- CaIrGa<sub>3</sub>(100) (I4mm, tetragonal), 8.4 Å film: DFT (PBEsol) γ<sub>surf</sub> 1.03 J/m2
- RhNiZn<sub>2</sub>(110) (Fm-3m, cubic), 6.2 Å film: DFT (PBEsol) γ<sub>surf</sub> 1.91 J/m2
- Mn4GaAl5 (C2/m), (100) surface, 5.9 Å film: HSE06 hybrid DFT (remark: doubtful: it includes the strain energy of another functional's geometry) γ<sub>surf</sub> 1.33 J/m2
- CaLa<sub>4</sub>Ag<sub>5</sub>(110) (P4/mmm, tetragonal), 7.8 Å film: BLYP (remark: doubtful: it includes the strain energy of another functional's geometry) γ<sub>surf</sub> 0.65 J/m2
- AgSbS(100) (Pnma, orthorhombic), 6.2 Å film: r²SCAN+D3(BJ)-ATM γ<sub>surf</sub> 0.39 J/m2
- MgCd<sub>2</sub>Sn<sub>2</sub>Se<sub>5</sub>(11-20) (R3m, rhombohedral), 4.1 Å film: DFT (PBEsol) γ<sub>surf</sub> 0.23 J/m2
- NpAsTe(100) (P4/nmm, tetragonal), 10.1 Å film: PET-OMat-S (machine-learned potential) γ<sub>surf</sub> 0.84 J/m2
- beta-diniobium carbide(11-20), 10.8 Å film: rev-vdW-DF2 (remark: doubtful: it includes the strain energy of another functional's geometry) γ<sub>surf</sub> 3.52 J/m2
- Cu<sub>11</sub>Al(10-10) (P-62m, hexagonal), 7.6 Å film: r2SCAN meta-GGA γ<sub>surf</sub> 1.85 J/m2
- MgPd<sub>5</sub>Al<sub>4</sub>(110) (P4/mmm, tetragonal), 6.4 Å film: r2SCAN meta-GGA γ<sub>surf</sub> 1.33 J/m2
- mercury sulfide(100) (Pmmn, orthorhombic), 4.2 Å film: DFT (PBEsol) γ<sub>surf</sub> 0.17 J/m2
- strontium trisulfide(010) (Aea2, orthorhombic), 4.0 Å film: optB88-vdW (remark: doubtful: it includes the strain energy of another functional's geometry) γ<sub>surf</sub> 0.49 J/m2
- Ni<sub>2</sub>AuIn<sub>4</sub>(10-11) (R-3m, rhombohedral), 7.2 Å film: r2SCAN meta-GGA γ<sub>surf</sub> 0.89 J/m2
- monoclinic hafnium oxide(100) (P2<sub>1</sub>/c, monoclinic), 10.0 Å film: HSE06 hybrid DFT γ<sub>surf</sub> 1.81 J/m2
- ZrMoO<sub>4</sub>(100) (Cmmm, orthorhombic), 10.0 Å film: DFT (PBEsol) γ<sub>surf</sub> 1.17 J/m2
- In<sub>5</sub>PAs<sub>2</sub>Sb<sub>2</sub>(100) (I-4m2, tetragonal), 6.6 Å film: r2SCAN meta-GGA γ<sub>surf</sub> 0.55 J/m2
- SrYPt2P2 (P-3m1), (11-20) surface, 8.2 Å film: WC (remark: doubtful: it includes the strain energy of another functional's geometry) γ<sub>surf</sub> 1.35 J/m2
- Zr<sub>2</sub>Ta<sub>2</sub>Rh(101) (I4/mmm, tetragonal), 9.7 Å film: r²SCAN+D3(BJ) (remark: doubtful: it includes the strain energy of another functional's geometry) γ<sub>surf</sub> 2.70 J/m2
- Pb<sub>3</sub>SeTe<sub>2</sub>(110) (P4/nmm, tetragonal), 9.6 Å film: PET-OMAD-S (machine-learned potential) γ<sub>surf</sub> 0.24 J/m2
- SrMnGe(100) (P4/nmm, tetragonal), 7.9 Å film: r2SCAN meta-GGA (remark: doubtful: it includes the strain energy of another functional's geometry) γ<sub>surf</sub> 1.01 J/m2
- PtPd<sub>5</sub>(11-20) (P-6m2, hexagonal), 5.4 Å film: DFT (PBEsol) γ<sub>surf</sub> 2.04 J/m2
- Sc2PtSn (P4/mmm), (110) surface, 9.3 Å film: DFT (PBEsol) γ<sub>surf</sub> 1.00 J/m2
- YFe<sub>4</sub>Sn<sub>6</sub>(001) (I-42m, tetragonal), 9.4 Å film: DFT (PBEsol) γ<sub>surf</sub> 1.20 J/m2
- Ti<sub>2</sub>Pt<sub>3</sub>Zn<sub>2</sub>(0001) (R-3m, rhombohedral), 6.6 Å film: DFT (PBEsol) γ<sub>surf</sub> 1.05 J/m2